GGA-PBEsol run on wurtzite zinc oxide (P6₃mc), Zr_{Zn} defect, substitution level 1/18 finished: calculated widest gap in the density of states around E_F = 0.723 eV, calculated E_gap (HOMO-LUMO) = 0.000 eV; vs measured: undoped ZnO (wurtzite, P63mc): band gap 3.2 eV
r²SCAN run on SnGe4Se4Te (R3m), (11-20) surface, 6.0 Å film finished: E_surf = 0.33 J m-2
MACE-MPA-0+D3(BJ) (machine-learned potential) run on orthorhombic B1 Cu1 Se2 (Pna2₁), Te_{Se} defect (site 1 of 2), substitution level 1/16 finished: energy of substitution = 0.88 eV
r2SCAN+rVV10 run on hexagonal Ge1 La1 Ni1 (P6₃/mmc) finished: density of states N(E) averaged over approximately E_F ± 0.2 eV = 1.010 states/eV per atom
GGA-PBEsol run on trigonal C22 Ge2 Si15 Zr9 (P3), near configuration (remark: doubtful: the cells may differ in a second way, such as a distortion that only some of them made, so their differences needn't come from the stated change) finished: pair interaction energy (negative = attractive) = 1.187 eV
PET-MAD-S 1.6 (machine-learned potential) run on HfTaV2Ge2 (P4mm), neutral Hf-on-V antisite, 24-atom cell, from the pure elements finished: formation energy E_f = 0.55 eV
r2SCAN-L run on hexagonal Ag1 Sn1 Y1 (P6₃mc), (101̄0) surface plane, 16.2-Å-thick slab finished: calculated band gap = 0.00 eV
GGA-PBEsol run on tetragonal ordered In₀.₂₅Ga₀.₇₅P₀.₅Sb₀.₅ (P4̄m2), neutral Va_{P} defect, 32-site supercell, all Δμ = 0 relative to the elemental phases finished: formation energy E_f = 2.41 eV
GGA-PBEsol run on orthorhombic Ge3 Y1 (Cmcm), (110) surface plane, 3.9-Å-thick slab finished: E_surf = 1.12 J m-2
GGA-PBEsol run on tetragonal Ag1 Ca1 Si2 Zn1 (I4̄m2), Ni_{Ag} defect, substitution level 1/5 finished: energy of substitution = -0.90 eV
HLE17 run on monoclinic rubidium hydrosulfide (P2₁/m), (010) surface plane, 20.2-Å-thick slab finished: calculated minimum direct band gap = 4.037 eV
HISS run on Ca1 Ir1 La2, (11-20) film, ~8 Å thick, indexed on the ordered crystal's axes, outermost Ca replaced by Sr finished: WF = 2.79 eV
GGA-PBEsol run on tetragonal Ag1 Al2 Ti1 (P4mm), (110) surface plane, 4.2-Å-thick slab finished: calculated band gap = 0.00 eV
r2SCAN+rVV10 run on CoTeMoO6 (P21212), sheet, 1 layer (remark: not the ground state) finished: cleaving energy = 0.55 J m-2
GGA-PBEsol run on tetragonal Nb8 Pt1 (I4/mmm) finished: elastic stiffness coefficient c33 = 284.8 GPa, elastic stiffness coefficient c44 = 52.48 GPa, Voigt-Reuss-Hill Poisson ratio ν_VRH = 0.362, speed of sound (longitudinal, polycrystalline) = 5.293 km s⁻¹, transverse acoustic velocity v_T in polycrystalline form = 2.460 km s⁻¹, Θ_D (elastic) = 319.4 K
HSE12s run on monoclinic Ba2 O2 Ru1 Se2 (C2/m), (010) surface plane, 4.0-Å-thick slab finished: calculated band gap = 1.45 eV
r2SCAN+D3(BJ)-ATM run on monoclinic ordered Hf₀.₃₇₅Zr₀.₃₇₅Ti₀.₂₅N (Cm), neutral Zr_{Ti} defect (site 2 of 2), 48-atom supercell finished: density of states N(E) averaged over approximately E_F ± 0.4 eV = 0.346 states/eV per atom
GGA-PBEsol run on cubic Al1 Fe1 Mn1 Mo1 (F4̄3m), (110) surface plane, 6.1-Å-thick slab finished: density of states N(E) averaged over approximately E_F ± 0.2 eV = 0.930 states/eV per atom, spin polarisation of the electronic states near the Fermi level = -14.34 %, maximum site-projected spin moment = 2.579 μB
r²SCAN run on ilmenite-type calcium stannate, Mn_{Sn} defect, substitution level 1/6 finished: lattice constant a = 5.447 angstrom, lattice parameter c = 15.25 angstrom, doped-site bond distance d_avg, averaged over the 6 nearest neighbours = 1.952 angstrom, change in average atomic volume = -2.332 %
GGA-PBEsol run on wurtz-stannite MgCu₂SiS₄, W_{Cu} defect, substitution level 1/8 finished: energy of substitution = 4.71 eV
GGA-PBEsol run on Eu2Sn2O7 (Fd-3m) finished: lattice constant a = 10.49 angstrom; vs measured: a = 10.474 Å (pyrochlore)
LDA run on L12 TaIr3 (Pm-3m), Au substituting for Ir, 1 in 24 finished: density of states N(E) averaged over approximately E_F ± 0.4 eV = 0.397 states/eV per atom
HSE run on cubic Cs2 I6 Po1 (Fm3̄m) finished: calculated widest gap in the density of states around E_F = 2.385 eV, calculated E_gap (HOMO-LUMO) = 2.385 eV
r²SCAN run on monoclinic Ca1 Pd6 Sn6 (C2/m), In_{Sn} defect (site 2 of 3), substitution level 1/12 finished: density of states N(E) averaged over approximately E_F ± 0.4 eV = 0.400 states/eV per atom
vdW-DF-cx run on cubic Ru1 Ti1 V2 (F4̄3m) finished: density of states N(E) averaged over approximately E_F ± 0.2 eV = 1.163 states/eV per atom, average v_F = 3.746 10⁵ m/s
GGA-PBEsol run on I3 In1 Mn1, (110) film, film thickness ~8 Å, plane indexed on the ordered lattice (remark: not the ground state) finished: lattice constant a = 5.351 angstrom, b lattice parameter = 8.566 angstrom, average nearest-neighbor distance = 2.775 angstrom, distance between the outermost atomic planes = 6.928 angstrom
r²SCAN run on Ga5NP4 (Imm2) finished: atomic volume = 18.2 A^3/atom
SOGGA run on tetragonal Cu1 Ir2 O6 (P4₂/mnm), (100) surface plane, 6.7-Å-thick slab finished: WF = 6.34 eV
GGA-PBEsol run on trigonal Sb2 Se6 Sn3 (P3̄1m), (101̄1) surface plane, 9.3-Å-thick slab finished: electron affinity = 3.85 eV
MS1 run on trigonal Br6 Pb1 Th1 (P3̄1c) (remark: doubtful: it includes the strain energy of another functional's geometry) finished: heat of formation = -1.51 eV atom⁻¹
GGA-PBEsol run on VRh3 (Pm-3m), Fe substituting for V, 25% Fe finished: density of states N(E) averaged over approximately E_F ± 0.4 eV = 0.810 states/eV per atom, spin polarisation of the electronic states near the Fermi level = 8.36 %, M_tot per cell = 3.686 μB, maximum site-projected spin moment = 3.054 μB
PET-MAD-S 1.6 (machine-learned potential) run on orthorhombic B1 Pd1 Pt2 (Cmcm) finished: heat of formation = -0.27 eV atom⁻¹